First-principles data

According to DFT (PBE), Cd2SeSO8 [Pm] (+2% biaxial strain in the (001) plane) has an electron effective mass of 0.39 m_e. According to DFT (PBE), dhcp Al [P63/mmc] has a DOS within ~0.2 eV of EF of 0.406 states/eV per atom. According to DFT (r2SCAN), barium strontium manganese oxide (BaSrMn₂O₆) [P6̄m2, no. 187] (ε_[11̄00] = +2.4%, uniaxial) (remark: not the ground state) has an a of 5.678 Å, a unit cell dimension c of 4.854 Å, a density of 5.366 g/cm3, a nearest-neighbor distance averaged over all atoms of 2.077 Å, a d_min(Mn–first shell) of 1.899 Å and a longest center-to-vertex distance in the Mn coordination polyhedron of 1.907 Å. According to PBE+D3(BJ), Al₄TeSe₂S [P3m1, no. 156] (biaxial ε∥ = -0.75%, (0001) plane) has a V/N of 24.8 Å³/atom. According to r2SCAN+rVV10, potassium lanthanum titanium oxide (KLaTi₂O₆) [Amm2, no. 38] (shear strain of +2.4% between the [001] and [100] directions) (remark: doubtful) has a directionally averaged hole effective mass (harmonic mean) of 1.270 m_e. At the vdW-DF-cx level, CdI2-type platinum(IV) selenide shows a compression modulus of 59 GPa. At the DFT (LDA) level, ordered Hg₀.₅Zn₀.₅Te [P3m1, no. 156] (ε_[0001] = +1.5%, uniaxial) shows a V/N of 30.0 Å³/atom. At the DFT (PBE) level, CoFe3B4 [Pm] shows a density of 7.074 g/cm3, a nearest-neighbor distance averaged over all atoms of 1.960 Å, an a of 3.970 Å, a cell length b of 2.971 Å, a unit cell dimension c of 5.368 Å and a ∠(a, c) of the conventional cell of 90.39 degrees. At the WC level, half-Heusler ZrCoAs shows a lowest optical phonon frequency at Γ (imaginary shown as negative) of 222.8 cm-1. At the DFT (PBE) level, Zr₂TiNbC₂Si₂ [Pmm2, no. 25] (biaxial ε∥ = +1.6%, (010) plane) shows a DOS within ~0.2 eV of EF of 0.562 states/eV per atom. According to PET-OMAD-S (machine-learned potential), sodium platinum oxide (Na₂PtO₂) [Immm, no. 71] (biaxial ε∥ = +2.4%, (001) plane) has a lowest optical phonon frequency at Γ (imaginary shown as negative) of 120.4 cm-1. According to DFT (PBEsol), GeSi3O8 [C2/m] has a lowest optical phonon frequency at Γ (imaginary shown as negative) of 199.7 cm-1. At the DFT (LDA) level, indium trifluoride [Pm3̄m, no. 221] (biaxial ε∥ = -1%, (110) plane) (remark: doubtful) shows a directionally averaged hole effective mass (harmonic mean) of 2.712 m_e. According to TASK, YScBN₃ [Imm2, no. 44] has a calculated lowest direct band-gap energy E_dir of 1.360 eV. According to DFT (PBEsol), zinc-blende cadmium(II) selenide [F4̄3m, no. 216] (biaxial ε∥ = +2%, (001) plane) has a lowest optical phonon frequency at Γ (imaginary shown as negative) of 159.7 cm-1. According to DFT (r2SCAN), Co2NiSi6 [I4/mmm] (+2% uniaxial strain along [110], other dimensions held) has a DOS within ~0.2 eV of EF of 0.240 states/eV per atom.